First-principles data

* BaMgGa3 in I-4m2, (100) surface, 6.8 Å film: PBEsol surface energy 0.9 J/m²
* Zr2Se3Te, neutral Se vacancy (site 3 of 3) in a sheet, 24-atom cell: LDA (remark: doubtful) work function 5.0 eV
* Mg3Rh2Zn4 in C2/m: HSE12s calculated band gap 0.0 eV
* In2AlN2As in P3m1, neutral H interstitial, 24-atom cell, from the pure elements: r2SCAN formation energy 0.7 eV
* Ti2NbMo5 in I4/mmm, neutral Nb-on-Mo antisite defect (next to 8 Mo), vs. pure elements, 32 atoms/cell: r2SCAN+D3(BJ)-ATM formation energy 0.1 eV
* ordered Ga0.6Al0.4Sb(100) surface in C2, d_slab = 14.5 Å: PBEsol calculated band gap 0.4 eV [experiment: Ga0.6Al0.4Sb (alloy, F-43m): band gap 1.16 eV (300 K, cast ingot, p-type 8.6e17 to 2.8e18 cm-3, optical)]
* BaScAsO5 in C2/c, neutral O vacancy (site 2 of 3), vs. pure elements, 32 atoms/cell: HSE06 formation energy 3.0 eV
* Pd2AuBi4 in R-3m, neutral Pd-on-Au antisite defect, 28-site supercell: r2SCAN+D3(BJ) density of states within about 0.4 eV of the Fermi level 0.427 states/eV per atom
* CdZn5Se4Te2 in Cm, Au on the Zn site (site 5 of 5), 1/15 substitution: r2SCAN lattice constant a 15.59 Å, lattice constant b 4.101 Å, lattice constant c 9.986 Å, mean distance from the doped site to its 4 nearest neighbours 2.621 Å, change in volume per atom 0.308 %
* tantalum disilicide (TaSi2) in P3112, Ag on the Ta site, 1/9 substitution: PBEsol density of states within about 0.4 eV of the Fermi level 0.309 states/eV per atom
* HfMn3Pt12 in P4/mmm, neutral Mn-on-Pt antisite defect (site 4 of 5), 32-site supercell: PBEsol density of states within about 0.4 eV of the Fermi level 0.693 states/eV per atom, spin polarisation near the Fermi level 28.26 %, net spin moment of the cell 29.92 μB, largest spin moment on one atom 3.850 μB
* MgRh2Pt in P4/mmm, Ca on the Mg site, 1/8 substitution: PBEsol substitution energy 0.6 eV
* Pb2CdSnS4 in Pmm2, neutral S vacancy (site 2 of 4), vs. pure elements, 32 atoms/cell: HSE06 (remark: doubtful: it includes the strain energy of another functional's geometry) formation energy 2.3 eV
* Ti4MoAl3 in Cm, neutral Mo-on-Al antisite defect (next to 4 Al, 2 Mo and 6 Ti), 32-site supercell: r2SCAN+D3(BJ)-ATM density of states within about 0.4 eV of the Fermi level 0.791 states/eV per atom
* YScCu in P31m: r2SCAN density of states within about 0.4 eV of the Fermi level 0.705 states/eV per atom
* ZrNi3Ge2(10-10) surface in P63/mmc, d_slab = 6.8 Å: r2SCAN surface energy 2.0 J/m²
* Mn3Ge in Pm-3m, (311) surface, 6.5 Å film: PBEsol (remark: doubtful) mean distance to the nearest neighbour 2.386 Å, distance between the film's outermost nuclei 5.464 Å, shortest distance between two atoms 2.260 Å
* Se2S in P21, Sb on the Se site (site 2 of 2), 1/24 substitution: LDA net spin moment of the cell 1 μB, largest spin moment on one atom 0.654 μB
* Mn2PtNi9 in P-3m1: r2SCAN net magnetic moment 1.2 μB per atom
* Y5SnTe4 in I4/m, neutral native Sn interstitial, 30-site supercell: PBEsol density of states within about 0.4 eV of the Fermi level 0.408 states/eV per atom
* AgAuNi6In2 in Cm: TM density of states within about 0.4 eV of the Fermi level 1.025 states/eV per atom
* Nb3Ru in Immm: optB88-vdW (remark: doubtful: it includes the strain energy of another functional's geometry) formation energy -0.2 eV per atom
* Y3CuSiSe7 in P63, neutral interstitial Li, 24-site supercell: HSE06 calculated widest gap near the Fermi level 2.263 eV, calculated gap between filled and empty levels 0.000 eV
* MnRh2Ga(110) surface in Fm-3m, d_slab = 10.6 Å: N12 density of states within about 0.2 eV of the Fermi level 0.820 states/eV per atom, spin polarisation near the Fermi level 43.88 %, largest spin moment on one atom 3.692 μB